Calculated properties

At the vdW-DF3-opt1 level, Mo₅W₂ in I4/mmm shows a volume of 16 Å³/atom.